crystal  symmetry  method  volume [Å³/atom]
orthorhombic Ba3Zn11 intermetallic  Immm, #71  DFT (r2SCAN)  22.6